First-principles data

When a Ga dopant on a Sb site (Ga_Sb) in rhombohedral Sb2Te3 is calculated with r2SCAN+rVV10 with HSE06 band edges (remark: a further charge may be stable; this method missed its lab check), the q_max (stable charge states) is 0.00 e.

We ran r2SCAN + T-matrix and Boltzmann transport on a Zr dopant on a Ga site (Zr_Ga) in zinc indium gallium oxide (ZnInGaO4) [R3m, rhombohedral] (ordered model, charge +1, no free-carrier scattering, 1e20 defects/cm³, averaged over directions) (remark: this method missed its lab check on dopants that give free carriers; the defect's scattering is probably a little low; the real, disordered material conducts heat much less well; probably a little high, from the phonon mesh) and found that its lattice thermal conductivity reduction at 300 K is 5.3 % and its increase in inverse thermal conductivity at 300 K is 2.3 m K/kW.

When the etch step (*Ge)2(*SiCl)GeCl + HCl(g) → (*Ge)2GeCl2 + *SiHCl (HCl breaking the Ge-Si dimer bond) on Cl-terminated Si0.5Ge0.5(100)-(2×1) with one Cl per dimer atom (at the Ge that starts bonded to Cl at 2.16, Ge at 2.44, Ge at 2.45 and Si at 2.47 Å, whose 2.47 Å bond breaks, 1.22 nm² cell) is calculated with r2SCAN+rVV10 (remark: one random arrangement of the alloy), the bond length d_Ge–Cl in the product for the bond formed in the reaction is 2.17 Å and the bond length d_Si–H in the product for the bond formed in the reaction is 1.49 Å.

We ran B2GP-PLYP-D3(BJ)//ωB97X-D3(BJ) on the gas-phase dissociative ionization e⁻ + AlMeI2 → AlI2⁺ + CH3 + 2 e⁻ (remark: not checked against measurements) and found that its E_th (thermochemical, 0 K) is 10.43 eV.

We ran HSE06 on Ga on Si's site next to P on Si's site in α-quartz SiO2 [P3221] (charge -1, spin 1/2, about C1 symmetry, nucleus: O with 1 Si at 1.61 Å and 1 P at 1.70 Å, 1.7 Å from the atom with the most spin) (remark: this charge is never the stable one) and found that its oxygen-17 hyperfine interaction tensor eigenvalue closest to zero is -128 MHz, its principal component of A(¹⁷O) with the second-largest magnitude is -130 MHz, its ¹⁷O HFC principal value A_ii (greatest in magnitude) is -212 MHz and its core-polarisation term of the isotropic ¹⁷O HFCC is 20.4 MHz.

We ran PBEsol + Boltzmann transport with a constant mean free path on LuAg4 intermetallic [I4/m, tetragonal] (r2SCAN structure) (remark: the same calculation in r2SCAN missed its lab check; a component's sign depends on the scattering that is assumed) and found that its weak-field ordinary Hall coefficient at 295 K with the magnetic field along the a axis is 2.99 ×10⁻¹⁰ m³/C, its weak-field ordinary Hall constant at 295 K for a c-axis field (positive if hole-like) is 0.183 ×10⁻¹⁰ m³/C and its direction-averaged ordinary low-field Hall coefficient R_H at 295 K (negative for electrons) is 2.05 ×10⁻¹⁰ m³/C.

When an N atom (bonded to N) of intact adsorbed N2O on hydroxylated monoclinic HfO2(-111), with 2.3 terminal OH and 2.3 bridging OH per nm² (coverage 0.76 per nm²) is calculated with r2SCAN ΔSCF on r2SCAN+rVV10 geometries (remark: its lab check passed, but had no case like this; less sure, as electrons probably drifted into a level that the hole pulls down), the E_B(N 1s) (adsorbate-free surface E_vac = 0, calibrated to one experimental line) is 407.20 eV.

We ran r²SCAN on a vacancy of As next to a vacancy of In in CuAu-I ordered InGaAs2 [P-4m2] (an ordered alloy, in its lowest form at each charge) (remark: not checked against measurements) and found that its defect relaxation volume in charge state +1 at E_F = E_VBM is -5.2 Å3, its Ω_rel for q = +1 with E_F at the conduction-band minimum is 10.2 Å3, its dE_f/dε_∥ ((001) biaxial strain, tension positive, charge state +1, E_F = E_VBM) is 48 meV/%, its strain coefficient of the formation energy (tension positive) for uniaxial loading along [100] of the tetragonal cell with free lateral relaxation, most negative or least positive over orientations, charge +1, Fermi level at E_V is 23 meV/% and its max ∂E_form/∂ε for uniaxial stress along tetragonal [100], tension positive, maximum taken over orientations, charge state q = +1, ε_F = VBM is 24 meV/%.

When Ni diffusing by the vacancy mechanism in titanium boride (TiB2) [P6/mmm, hexagonal] (on Ti's site, paired with a vacancy of Ti) is calculated with r²SCAN (remark: not checked against measurements; an upper bound; activation energies built on it missed their lab check), the in-plane migration barrier, (001) plane is 4.71 eV, the upper bound on the barrier to 3D long-range migration, E_m is 8.65 eV and the E_saddle,max (solute hops) − E_min (solute–vacancy pair) is 1.36 eV.

We ran RPBE//rev-vdW-DF2 on Cl atom adsorbed on Mo(110) at a Si precoverage of 14.3 nm⁻² (1.12 nm² cell) (remark: the same calculation in rev-vdW-DF2 missed its lab check on clean surfaces) and found that its binding energy to the surface (negative if bound) is -2.82 eV and its change in E_ads with respect to the pristine surface (positive = less strongly bound) is 1.01 eV.

We ran r2SCAN+rVV10//rev-vdW-DF2 on the vaporization of 1/4 Ta4F20(s) as TaF5(g) (molecular crystal, space group C2/m, 1 formula unit per primitive cell) (remark: the same calculation in rev-vdW-DF2 missed its lab check on differences between like compounds) and found that its static sublimation energy without vibrational contributions is 122.5 kJ mol⁻¹ and its solid-to-gas enthalpy change at 298 K is 117.8 kJ mol⁻¹.

We ran PBEsol + Landauer transport on interstitial C solute at the asymmetric grain boundary in MnP-type NiSi with boundary planes (2 -3 5) and (-1 0 -1) and misorientation angle 104° (site ranked 104 of 147 from the most stable by a learned potential, 0.79 solute atoms per nm²) (remark: the same calculation in r2SCAN missed its lab check on pure metals' clean boundaries; may depend on the cell's size; may not be converged) and found that its added area-specific resistance vs. the undoped boundary is 0.19 fΩ m², its RA is 2.03 fΩ m², its average reflection probability R for electrons incident from the (2 -3 5) grain is 53.5 %, its average reflection probability R for electrons incident from the (-1 0 -1) grain is 57.0 % and its area-normalised Landauer conductance, G/A is 0.2716 ×10¹⁵ S/m².

We ran rev-vdW-DF2 on *SiI3OCH(CH2N(CH3)2)(CH3) dissociation to *dmap + *SiI3 on the Si termination of NiSi2(111) (dmap: 1-dimethylamino-2-propoxide) (remark: not checked against measurements) and found that its reaction energy E_rxn, non-interacting separate adsorbates is -1.04 eV.

When Hf0.25Zr0.75O2 in the monoclinic P21/c structure with 6.25% O-site vacancies, uncompensated (stress-free, one quasi-random Zr24Hf8O60 cell) is calculated with r²SCAN (remark: not checked against measurements), the shortest lattice parameter of the pseudocubic cell is 5.129 Å, the second-longest pseudocubic lattice parameter is 5.215 Å and the longest pseudocubic lattice parameter is 5.295 Å.

When randomly placed P atoms on Si sites in TiSi2 [Fddd] (11.9 per 100 lattice sites, or 18% of the Si sites) is calculated with r2SCAN on PBEsol geometries, the rough proportion of the projected density of states (PDOS) at the Fermi energy due to titanium is 80 %, the rough proportion of the projected density of states (PDOS) at the Fermi energy due to silicon is 16 % and the rough proportion of the projected density of states (PDOS) at the Fermi energy due to phosphorus is 4 %.

When wurtzite AlN alloyed with B at 4.17% of the cation sites ((0001) film at 0% biaxial strain, one quasi-random Al46B2N48 cell) is calculated with r2SCAN+rVV10, the Al effective coordination number is 4.0, the average bond length of Al is 1.886 Å, the B effective coordination number is 4.0, the average bond length of B is 1.666 Å, the N effective coordination number is 3.9 and the average bond length of N is 1.870 Å.

When CaBe2Ge2-type LaPt2Ge2 (r2SCAN structure) is calculated with HSE06 + Boltzmann transport with a constant mean free path (remark: the same calculation in r2SCAN missed its lab check; so anisotropic that a polycrystal's value can lie far from the mean), the weak-field ordinary Hall coefficient at 295 K with the magnetic field along the a axis is 2.61 ×10⁻¹⁰ m³/C, the weak-field ordinary Hall constant at 295 K for a c-axis field (positive if hole-like) is -1.14 ×10⁻¹⁰ m³/C and the direction-averaged ordinary low-field Hall coefficient R_H at 295 K (negative for electrons) is 1.36 ×10⁻¹⁰ m³/C.

We ran r2SCAN molecular dynamics on one impact of a neutral 5 eV H atom on fluorine-terminated silicon (100) in the 2×1 reconstruction (one F at each end of every dimer) (incident along the normal, on a line that passes 1.31 Å from Si 2.5 Å below the top and 0.63 Å from Si 3.9 Å below the top, slab at 0 K, depths below the host's highest atom, negative above it) (remark: one trajectory, not a mean) and found that its instantaneous slab kinetic energy (t = 86.8 fs) is 0.29 eV.

When gaseous InMe2(dmae) (name: (2-dimethylaminoethoxo)dimethylindium) is calculated with ωB97X-D3(BJ), the Hirshfeld charge q(In) is 0.55 e, the sum of Hirshfeld atomic charges within each CH3 ligand is -0.20 e and the Hirshfeld charge on the 2-dimethylaminoethoxo ligand is -0.15 e.

We ran TASK on r2SCAN geometries on the P42/mnm phase of SnO2 in which germanium substitutes for 2.08% of the tin atoms (5.7×10²⁰ dopants per cm³) (periodic array of neutral dopants, at the undoped r2SCAN lattice, no spin-orbit coupling) (remark: not checked against measurements) and found that its rms electron–impurity matrix element times supercell volume at momentum transfer 0.57 Å⁻¹, 1.07 eV from the band edge is 4 eV Å³.

When RhCl(CO)2(ads) → Rh(CO)2(ads) + Cl(ads) on Si-terminated RhSi(011) (MnP type, axes b < a < c) is calculated with r2SCAN+rVV10//rev-vdW-DF2 (remark: the same calculation in rev-vdW-DF2 missed its lab check; it probably has a faster way to split), the activation energy (E_a) relative to the adsorbed reactant state is 0.21 eV and the TS energy vs. gas-phase reactant is -3.62 eV.

When a surface Ru atom (bonded to 9 Ru, and to O of the adsorbate; 1.2 Å below the adsorbate-free surface's top heavy atom; one of 3 alike) beside reacted RuO4 (split into O2Ru (on Ru) and 2 × O (on Ru)) on Ru(0001)-(2×2) with 0.25 ML of O in hcp sites (coverage 0.99 per nm²) is calculated with RPBE ΔSCF on r2SCAN+rVV10 geometries (remark: its lab check passed, but had no case like this; other products may be lower), the Ru 3d5/2 core-electron binding energy (CEBE) from E_F on a scale anchored to one measured line is 279.97 eV and the ΔBE(Ru 3d5/2) vs. the substrate peak is -0.03 eV.

We ran ωB97M-V//ωB97X-D3(BJ) on the gas-phase ion-pair formation e⁻ + Hhfac → CF3C(O)CHC(CF2)OH⁺ + F⁻ + e⁻ (parent molecule: hexafluoroacetylacetone (enol)) (remark: not checked against measurements) and found that its E_th (thermochemical, 0 K) is 10.01 eV.

We ran PBE0-D3(BJ)/SMD//B3LYP-D4 on the Si(SiH3)3–Br + HF reaction in water (Si–Br cleavage, cluster model of Si following a halogen etch) (no further explicit waters, etchant at 1 mol/L, direct path with no adduct) (remark: this method missed its lab check; the change with temperature is unreliable) and found that its log10 k (Eyring, per bond, k in s⁻¹, 80 °C, 1 M etchant) is -10.7.

We ran B2GP-PLYP-D3(BJ)//ωB97X-D3(BJ) on the gas-phase dissociative ionization e⁻ + SiI4 → SiI3 + I⁺ + 2 e⁻ (remark: not checked against measurements) and found that its E_th (thermochemical, 0 K) is 13.06 eV.

We ran LAK on r2SCAN geometries on a Ga atom (bonded to 5 O at 1.91 to 2.07 Å) in amorphous In-Ga-Zn oxide (In:Ga:Zn = 2:1:1) (defect-free, quenched sample 1) (remark: such values missed their lab check; a learned potential made the glass) and found that its ⁷¹Ga quadrupolar coupling constant C_Q is 13.4 MHz.

We ran r2SCAN + Boltzmann transport with a constant relaxation time on CsCl-type ScCd (r2SCAN structure) (remark: this method missed its lab check on Hall coefficients for a constant mean free path) and found that its low-field ordinary Hall constant at 295 K (positive if hole-like) is 1.37 ×10⁻¹⁰ m³/C.

We ran LDA on perovskite CaTiO3 with 1 Ga and 1 Nb both substituting for Ti per 8 formula units (lowest arrangement found, stress-free, space group P1, pseudocubic axes a ≤ b ≤ c) (remark: not checked against measurements; functionals disagree on how polar it is; includes local shifts around the defects) and found that its average polar displacement of Ti along a is 0.004 Å, its average Ti polar off-centering along b is 0.001 Å and its avg. Ti polar shift ∥ c is 0.011 Å.

When gaseous NMe3 (name: trimethylamine) is calculated with ωB97X-D3(BJ), the ZPE is 3.295 eV.

When the decomposition of chemisorbed or physisorbed Al(CH3)Cl2 to surface-bound Al(CH3)Cl and Cl on Al/Ir-terminated IrAl(110) is calculated with harmonic transition-state theory on RPBE//rev-vdW-DF2, the log10(k_1/s⁻¹), forward step, T = 200 °C is 9.7, the log10(k_1/s⁻¹), forward step, T = 300 °C is 10.3, the log10(k_1/s⁻¹), forward step, T = 400 °C is 10.7, the log10 of the reverse rate constant in s⁻¹ at 300 °C, per site at unit coverages is 10.1 and the log10 of the reactive sticking coefficient at 300 °C is -0.1.

We ran r2SCAN+rVV10 on a neutral C atom on As's site in adsorbate-free c(4×4)β GaAs(001) (1.28 nm² cell) and found that its average C–host bond length in the topmost atomic layer is 1.96 Å, its mean length of the C atom's bonds to the host (in the second atomic layer (a fourfold site next to two anions)) is 2.03 Å, its mean length of the C atom's bonds to the host (in the second atomic layer (a threefold site next to one anion)) is 1.97 Å, its mean length of the C atom's bonds to the host (in the fourth atomic layer) is 2.01 Å, its mean distance from carbon in the sixth atomic layer to its bonded host neighbours is 2.03 Å and its mean length of the C atom's bonds to the host (in the eighth atomic layer) is 2.03 Å.

When antiparallel BL PtS2 in the AbC AcB → AbC BaC sliding transition (at +4% biaxial strain, sites lettered from the bottom, anions in capitals) is calculated with optB86b-vdW (remark: not checked against measurements; sensitive to the choice of valence shells), the line energy of a shear domain wall in the Frenkel-Kontorova model is 0.987 eV/nm, the tensile domain wall energy (Frenkel-Kontorova model) is 1.530 eV/nm and the width of a tensile domain wall in the Frenkel–Kontorova model is 4.70 nm.